Computed values

| formula | space group | system | measured | method | remark | magnetic moment [Bohr magnetons per atom] |
|---|---|---|---|---|---|---|
| CsVS2 | C2/c | -3% uniaxial strain along [010] | - | PBEsol | - | 0.09 |
| K2MnCl4Br2 | I4/mmm | +2.4% biaxial strain in the (001) plane, other dimensions held | - | EV93 | - | 0.33 |
| LaMn2Sb2 | P-3m1 | - | - | vdW-DF2 | - | 0.00 |
| cubic Ba2 O6 Ru1 Ta1 | Fm-3m | - | - | LDA | - | 0.09 |
| tetragonal Sc1 Ti5 W2 Zn4 | I4/mmm | - | - | PBEsol | - | 0.03 |
| CoAuCu | P3m1 | - | - | MS-B86bl | - | 0.60 |
| Ni2AuCu | P4/mmm | - | - | r²SCAN+SOC | - | 0.28 |
| orthorhombic Ag2 Ba1 Mo1 S4 | I222 | - | - | r2SCAN | not the ground state | 0.25 |
| orthorhombic Co1 Nb1 Ta1 | Imma | at the lattice parameters of NbTaV | - | HSE06 | - | 0.58 |
| orthorhombic Cr1 Mn1 Ta1 | Imma | - | - | r²SCAN+rVV10 | - | 0.50 |
| CoPtSi | F-43m | on the lattice of IrPtSi | - | r²SCAN+SOC | - | 0.13 |
| tetragonal Cu3 Ti4 W1 | P4/mmm | - | - | r2SCAN | - | 0.27 |
| MnCoNi4 | Pmm2 | - | - | vdW-DF2 | - | 1.19 |
| CrMn2Ni | Fm-3m | +3.6% biaxial strain in the (001) plane | - | PBEsol+SOC | doubtful | 1.03 |
| monoclinic Ag1 Au1 Ni8 | P2/m | - | - | HSEsol | doubtful: the cell isn't fully relaxed | 0.69 |
| rhombohedral Al1 Bi2 O6 Ru1 | R-3 | - | - | PBEsol | - | 0.10 |
| tetragonal Al6 Co4 Mo1 W1 | I4/mmm | - | - | vdW-DF-C09 | - | 0.01 |
| AlB2-type MnB2 | P6/mmm | - | saturation moment per atom = 0.19 μB (per Mn atom, corrected for Mn3B4 impurity) | HISS | - | 0.00 |
| hexagonal Ag1 Cu1 O4 V2 | P-6m2 | - | - | AM05+SOC | - | 0.08 |
| Sr2CrNbO6 | C2/m | at 6 GPa | - | WC | not the ground state | 0.30 |
| tetragonal Ga2 La1 Ti2 | I4/mmm | - | - | MS-PBEl | - | 0.47 |
| tetragonal Mn1 Ru2 Ta1 | P4/mmm | - | - | PBEsol+SOC | - | 0.95 |
| rhombohedral Cr1 N1 Y2 | R-3m | -1.5% equibiaxial strain in (0001) | - | HSE06 | - | 0.80 |
| tetragonal Hf1 In6 Sc4 Ti1 | I4/mmm | +1.5% equibiaxial strain in (001) | - | r2SCAN | doubtful: two programs disagree under PBEsol | 0.27 |
| full-Heusler MnCo<sub>2</sub>Sn | - | +1.5% equibiaxial strain in (001) | unstrained MnCo2Sn (Fm-3m): saturation moment per atom = 1.24 μB (low temperature compared to Tc, SQUID magnetometry) | LDA | - | 1.25 |
| Co4Ni | Immm | +2.4% biaxial strain in the (100) plane, other dimensions held | - | HSE06 | - | 1.77 |
| rhombohedral Cr1 F6 Zn1 | R-3 | - | - | HISS | - | 0.25 |
| tetragonal Cr1 Pd1 Pt2 | P4/mmm | - | - | r2SCAN | - | 0.75 |
| Cu3Au-type VPt<sub>3</sub> | - | uniaxially strained by -2% along [111] | unstrained VPt3 (Cu3Au type, Pm-3m): saturation moment per atom = 0.0253 μB (atomically ordered) | r²SCAN+SOC | doubtful | 0.34 |
| Heusler MnFe<sub>2</sub>Ga | - | - | - | LDA | not the ground state | 0.52 |
| tetragonal Co2 Cu2 Ti1 | I4/mmm | - | - | PBEsol | - | 0.53 |
| triclinic Hg2 Mn1 S2 Se2 Zn1 | P1 | - | - | PBEsol+U | - | 0.00 |